Computed values

compound & symmetry & system & functional & remark & heat of formation [eV atom⁻¹] \\
\hline
VSn2S6 & R-3 & sheet, 1 layer & PET-MAD-S 1.6 (machine-learned potential) & doubtful: it includes the strain energy of another functional's geometry & -0.60 \\